Calculated properties

crystal & symmetry & system & functional & result \\
\hline
AlCoSi & F$\bar{4}$3m & substitutional Cu on the Co site, sublattice concentration 1/8 & MACE-MPA-0 (machine-learned potential) & substitution energy E$_{sub}$ 0.49 eV \\
Ti2GaN & P63/mmc & C substituting for N, 25% C & DFT-HSE06 & DOS within ~0.4 eV of E$_{F}$ 0.298 states/eV per atom \\
Co$_{9}$Ti$_{2}$W & R3m & - & MS-PBEl & DOS within ~0.4 eV of E$_{F}$ 0.830 states/eV per atom \\
GeO$_{8}$Zr$_{3}$ & I$\bar{4}$2m & neutral O self-interstitial, cell size N$_{atoms}$ = 24 & M06-SX & computed largest spacing between adjacent energy levels near the Fermi level 6.245 eV; computed electronic gap between occupied and empty levels 6.245 eV \\